Pb_In (site 5 of 8) in In8PAs7 (Cm) (sublattice concentration 1/16) was studied in HSE06, where its substitution energy equals 1.47 eV.

Within PBEsol, Sn_Si (site 1 of 4) in Ge5Si7 (P-4m2) (sublattice concentration 1/28) is found to have a substitution energy of 0.36 eV.

Sn_In in TiAgZnIn (P4mm) (sublattice concentration 1/8) was studied in mBEEF (remark: doubtful: it includes the strain energy of another functional's geometry), where its substitution energy equals 0.11 eV.

Within PBEsol+D3(BJ), Ag_K in KCuBi2S4 (P2_1) (sublattice concentration 1/4) (remark: doubtful: it includes the strain energy of another functional's geometry) is found to have a substitution energy of 3.59 eV.

Within r²SCAN+SOC, Ti_Zr in HfZrSbAs (P6_3mc) (sublattice concentration 1/8) (remark: doubtful: it includes the strain energy of another functional's geometry) is found to have a substitution energy of 0.72 eV.

Within LDA, Ba_K (site 1 of 2) in K2ScTlCl6 (R3) (sublattice concentration 1/8) (remark: doubtful: it includes the strain energy of another functional's geometry) is found to have a substitution energy of -0.30 eV.

Te_Se (site 4 of 4) in TaMo3Se8 (P-6m2) (sublattice concentration 1/24) was studied in r²SCAN+D3(BJ), where its substitution energy equals 0.70 eV.

Within LDA, Ru_Ir in ZrIr2Zn (Fm-3m) (sublattice concentration 1/16) (remark: doubtful: it includes the strain energy of another functional's geometry) is found to have a substitution energy of 0.45 eV.

Ca_Mg in MgRhSb (F-43m) (sublattice concentration 1/8) was studied in AM05 (remark: doubtful: it includes the strain energy of another functional's geometry), where its substitution energy equals -0.15 eV.

Within r²SCAN+SOC, Bi_Pd (site 2 of 2) in D022 Pd3In (sublattice concentration 1/24) (remark: doubtful: it includes the strain energy of another functional's geometry) is found to have a substitution energy of 1.48 eV.

Ru_In in indium arsenide (sublattice concentration 1/16) was studied in SevenNet-l3i5 (machine-learned potential), where its substitution energy equals 1.34 eV.

Zr substituting for Bi in Ba2BiTaO6 (R-3) (1 in 4) was studied in OFR2 (remark: doubtful: it includes the strain energy of another functional's geometry), where its substitution energy equals -4.96 eV.

Within HSE06, As substituting for Ge (site 1 of 2) in Y8AuGe5 (I-4) (1 in 10) is found to have a substitution energy of -1.30 eV.

Bi_Ge (next to 8 Pd and 1 Zr) in ZrPd3Ge2 (Pmc2_1) (sublattice concentration 1/8) was studied in HSE06, where its substitution energy equals 0.71 eV.

Within PBEsol, Hf_Al (11-fold site) in Cu2Al3 (P-3m1) (sublattice concentration 1/27) (remark: doubtful) is found to have a substitution energy of 0.50 eV.

Within optPBE-vdW, Al substituting for Si in LaScRhSi2 (I-4m2) (1 in 10) is found to have a substitution energy of 0.76 eV.

Within rSCAN, O_N in CaSnN2 (I-42d) (sublattice concentration 1/16) (remark: doubtful: it includes the strain energy of another functional's geometry) is found to have a substitution energy of -2.04 eV.

Within r²SCAN+SOC, Cu_Zn in Be2ZnTe3 (Cc) (sublattice concentration 1/6) (remark: doubtful: it includes the strain energy of another functional's geometry) is found to have a substitution energy of 1.28 eV.

Si_C in MgSc2CSb (P2/m) (sublattice concentration 1/6) was studied in PBEsol, where its substitution energy equals 2.03 eV.

Within r²SCAN+SOC, Tl_Al in BaAl (R-3m) (sublattice concentration 1/14) is found to have a substitution energy of -0.29 eV.

Bi substituting for Ni in NiWO4 (P2/c) (1 in 4) was studied in PBEsol (remark: not the ground state), where its substitution energy equals 0.16 eV.

Within r2SCAN, Au_Cr (4-fold site) in Cr23C6 (Fm-3m) (sublattice concentration 1/23) is found to have a substitution energy of 0.87 eV.

Within optPBE-vdW, Pt_Ti (site 1 of 2) in D024 TiPd3 (P6_3/mmc) (sublattice concentration 1/12) (remark: doubtful: it includes the strain energy of another functional's geometry) is found to have a substitution energy of 2.33 eV.

P_C in Zr4SiC2 (Cmcm) (sublattice concentration 1/8) was studied in r²SCAN+SOC (remark: doubtful: it includes the strain energy of another functional's geometry), where its substitution energy equals -0.59 eV.